DFT results

According to r²SCAN, Y diffusion in bulk fcc Ir (remark: this method missed its lab check) has a migration barrier of the pair of substitutional Y and a vacancy on Ir sites of 2.49 eV.